Sc substituting for Ca in Ca2WO5 in C2 (1 in 8) was studied in r2SCAN+D3(BJ)-ATM (remark: doubtful: it includes the strain energy of another functional's geometry), where its substitution energy equals 0.0 eV. In substituting for Cd (site 2 of 2) in CdZnO2 (cadmium zinc oxide) in P2 (substituted fraction x = 1/6) was studied in r²SCAN, where its substitution energy equals -0.6 eV. A two-dimensional structure of CoSI in C2/m (number of layers: 2) was studied in DFT-LDA, where its ionization potential equals 5.1 eV. Within GGA-PBEsol, Mn5Te6 (manganese telluride) in R-3 is found to have an elastic constant C33 of 75.56 GPa, an elastic constant C44 of 42.32 GPa, a highest zone-centre vibration of the computed cell of 195.0 cm⁻¹, a largest spin moment on one atom of 3.418 μB, a Poisson's ratio (Hill average) of 0.185 and a longitudinal speed of sound in a polycrystal of 3.360 km/s. Pd2TiSiGe in I4mm was studied in r²SCAN, where its density of states within about 0.4 eV of the Fermi level equals 0.651 states/eV per atom. Within MS-PBEl, Hf2CoAu in P21/m (remark: doubtful: it includes the strain energy of another functional's geometry) is found to have a formation energy of -0.5 eV per atom. As substituting for Si in Ca2Pd3Si (calcium palladium silicide) in R-3m (substituted fraction x = 1/4) was studied in PET-MAD-S 1.6 (machine-learned potential), where its substitution energy equals -0.3 eV. Within r²SCAN, neutral antisite Ag on the Rh sublattice in Mg4Rh2Ag3 intermetallic in P-3m1 (36-atom supercell, elemental reference states) is found to have a formation energy of 0.6 eV.